DFT results

Compound, Case, Method, Remark, "Energy of adsorption, negative when adsorption is favorable [eV]"
Ge(100)-(2×1) with one OH and one H on each dimer (OH all on the same side of the row) and adsorbed TaCl5, "coverage 0.78 per nm², intact", r2SCAN+rVV10, not checked against measurements; a bond of the surface opens, -1.96